We ran r2SCAN on r2SCAN+rVV10 geometries on 2H-MoSe2 (P63/mmc) substitutionally doped with phosphorus to 3.2×10²⁰ cm⁻³ (1% of the selenium sites) (bulk layered crystal, periodic array of neutral dopants, at the undoped r2SCAN+rVV10 lattice, no spin-orbit coupling) (remark: not checked against measurements) and found that its Fermi level position below the VBM in a rigid-band model of the undoped host with the same number of holes is 0.180 eV and its rigid-band DOS at EF of the host at the same p-type carrier concentration is 2.7e+21 per eV per cm³.
When the F-43m phase of BAs with Si-for-As substitution at 3.12% of the As positions (doping level 1.1×10²¹ cm⁻³) (periodic array of neutral dopants, at the undoped r2SCAN lattice, no spin-orbit coupling) is calculated with HSE06 on r2SCAN geometries (remark: not checked against measurements), the EV − EF (undoped host with the same number of holes in jellium) is 0.392 eV.
We ran TASK on r2SCAN geometries on P-4m2 InAlP2 with 3.4×10²⁰ Zn atoms/cm³ occupying 3.12% of the In positions (ordered alloy, periodic array of neutral dopants, at the undoped r2SCAN lattice, no spin-orbit coupling) (remark: not checked against measurements) and found that its EV − EF (undoped host with the same number of holes in jellium) is 0.155 eV.
We ran HSE06 on r2SCAN geometries on As-site-doped InAs (F-43m) with 5.6×10²⁰ Sn atoms per cm³ (3.12% of that sublattice) (periodic array of neutral dopants, at the undoped r2SCAN+rVV10 lattice, no spin-orbit coupling) (remark: not checked against measurements) and found that its height of the valence-band maximum (VBM) above the Fermi energy is 0.155 eV and its E_CBM − EF is 0.416 eV.
We ran r2SCAN on r2SCAN+rVV10 geometries on 2H-MoS2 (P63/mmc) with Ti on 12.5% of the Mo sites (2.3×10²¹ cm⁻³) (bulk layered crystal, periodic array of neutral dopants, at the undoped r2SCAN+rVV10 lattice, no spin-orbit coupling) (remark: not checked against measurements) and found that its Fermi level position below the VBM in a rigid-band model of the undoped host with the same number of holes is 0.880 eV and its rigid-band DOS at EF of the host at the same p-type carrier concentration is 1.8e+22 per eV per cm³.
We ran TASK on r2SCAN+rVV10 geometries on HfS2 (P-3m1) with N on 5.56% of the S sites (1.7×10²¹ cm⁻³) (bulk layered crystal, periodic array of neutral dopants, at the undoped r2SCAN+rVV10 lattice, no spin-orbit coupling) (remark: not checked against measurements) and found that its EV − EF (undoped host with the same number of holes in jellium) is 0.243 eV.
When the F-43m phase of ZnSe with N-for-Se substitution at 6.25% of the Se positions (doping level 1.4×10²¹ cm⁻³) (periodic array of neutral dopants, at the undoped r2SCAN lattice, no spin-orbit coupling) is calculated with TASK on r2SCAN geometries (remark: not checked against measurements), the Fermi level position below the VBM in a rigid-band model of the undoped host with the same number of holes is 0.228 eV and the rigid-band DOS at EF of the host at the same p-type carrier concentration is 9.3e+21 per eV per cm³.
We ran r2SCAN on Si3Ge (P-4m2) with Ga on 0.521% of the Si sites (1.9×10²⁰ cm⁻³) (ordered alloy, periodic array of neutral dopants, site beside 2 Si and 2 Ge, at the undoped r2SCAN lattice, site symmetry mm2, no spin-orbit coupling) (remark: not checked against measurements; another form is close in energy, and other methods may prefer it) and found that its Fermi level position below the VBM in a rigid-band model of the undoped host with the same number of holes is 0.124 eV and its rigid-band DOS at EF of the host at the same p-type carrier concentration is 2.6e+21 per eV per cm³.
We ran r2SCAN on Sb-site-doped AlSb (F-43m) with 5.4×10²⁰ C atoms per cm³ (3.12% of that sublattice) (periodic array of neutral dopants, at the undoped r2SCAN+rVV10 lattice, no spin-orbit coupling) (remark: not checked against measurements) and found that its height of the valence-band maximum (VBM) above the Fermi energy is 0.144 eV and its E_CBM − EF is 1.558 eV.
We ran LAK on r2SCAN geometries on Te-site-doped CdTe (F-43m) with 9.0×10²⁰ P atoms per cm³ (6.25% of that sublattice) (periodic array of neutral dopants, at the undoped r2SCAN+rVV10 lattice, no spin-orbit coupling) (remark: not checked against measurements) and found that its EV − EF (undoped host with the same number of holes in jellium) is 0.195 eV.
We ran TASK on r2SCAN geometries on In-site-doped InP (F-43m) with 3.1×10²⁰ Hg atoms per cm³ (1.56% of that sublattice) (periodic array of neutral dopants, at the undoped r2SCAN+rVV10 lattice, no spin-orbit coupling) (remark: not checked against measurements) and found that its EV − EF (undoped host with the same number of holes in jellium) is 0.116 eV.
When P-4m2 InAlP2 with 6.8×10²⁰ Zn atoms/cm³ occupying 6.25% of the In positions (ordered alloy, periodic array of neutral dopants, at the undoped r2SCAN lattice, no spin-orbit coupling) is calculated with HSE06 on r2SCAN geometries (remark: not checked against measurements), the EV − EF (undoped host with the same number of holes in jellium) is 0.233 eV.
When the F-43m phase of ZnTe with As-for-Te substitution at 6.25% of the Te positions (doping level 1.1×10²¹ cm⁻³) (periodic array of neutral dopants, at the undoped r2SCAN+rVV10 lattice, no spin-orbit coupling) is calculated with LAK on r2SCAN geometries (remark: not checked against measurements), the height of the valence-band maximum (VBM) above the Fermi energy is 0.232 eV and the E_CBM − EF is 2.266 eV.
When Al-site-doped AlAs (F-43m) with 3.4×10²⁰ Zn atoms per cm³ (1.56% of that sublattice) (periodic array of neutral dopants, at the undoped r2SCAN lattice, no spin-orbit coupling) is calculated with LAK on r2SCAN geometries (remark: not checked against measurements), the height of the valence-band maximum (VBM) above the Fermi energy is 0.086 eV and the E_CBM − EF is 2.196 eV.
We ran r2SCAN on Sb-site-doped InSb (F-43m) with 9.0×10²⁰ Si atoms per cm³ (6.25% of that sublattice) (periodic array of neutral dopants, at the undoped r2SCAN+rVV10 lattice, no spin-orbit coupling) (remark: not checked against measurements) and found that its height of the valence-band maximum (VBM) above the Fermi energy is 0.300 eV and its E_CBM − EF is 0.409 eV.
We ran TASK on r2SCAN geometries on P-4m2 GaAlAs2 with 3.4×10²⁰ Zn atoms/cm³ occupying 3.12% of the Ga positions (ordered alloy, periodic array of neutral dopants, at the undoped r2SCAN lattice, no spin-orbit coupling) (remark: not checked against measurements) and found that its Fermi level position below the VBM in a rigid-band model of the undoped host with the same number of holes is 0.126 eV and its rigid-band DOS at EF of the host at the same p-type carrier concentration is 4.5e+21 per eV per cm³.
When the F-43m phase of InP with Hg-for-In substitution at 6.25% of the In positions (doping level 1.2×10²¹ cm⁻³) (periodic array of neutral dopants, at the undoped r2SCAN+rVV10 lattice, no spin-orbit coupling) is calculated with LAK on r2SCAN geometries (remark: not checked against measurements), the height of the valence-band maximum (VBM) above the Fermi energy is 0.220 eV and the E_CBM − EF is 1.666 eV.
We ran LAK on r2SCAN geometries on Al-site-doped AlP (F-43m) with 3.8×10²⁰ Be atoms per cm³ (1.56% of that sublattice) (periodic array of neutral dopants, at the undoped r2SCAN lattice, no spin-orbit coupling) (remark: not checked against measurements) and found that its EV − EF (undoped host with the same number of holes in jellium) is 0.080 eV.